Calculated properties

| crystal | symmetry | functional | volume per atom [Å3/atom] |
|---|---|---|---|
| Cd₇S₂Se₃Te₂ | R3m | Stillinger-Weber (force field) | 28.5 |